compound	space group	functional	formation enthalpy [eV/atom]
Cs2PdCl4F	Amm2	r²SCAN	-1.7
Y2RuRhB4	P21/m	PBE	-0.7
Mg2CdF6	P-31m	r²SCAN	-3.4
PtAuPbBi	P3m1	r²SCAN	-0.2
AgBiO3	R-3c	r²SCAN	-0.7
NaHgCl	P4/nmm	r2SCAN+rVV10	-1.3
ZrIrBi	F-43m	r2SCAN+rVV10	-0.8
Zr4C3Se	R-3m	PBEsol	-1.1